DFT results

Within r²SCAN+U, Ni3O4 (Fd-3m) is found to have a magnetic moment per atom of 0.0 μB per atom. kotoite-type Ni3(BO3)2 was studied in r²SCAN+U, where its magnetic moment per atom equals 0.0 μB per atom. SrRu2O6 (P-31m, #162) was studied in r2SCAN, where its magnetic moment per atom equals 0.0 μB per atom. CrIrCl6 (C2, #5) was studied in r²SCAN+U+rVV10, where its magnetic moment per atom equals 0.4 μB per atom.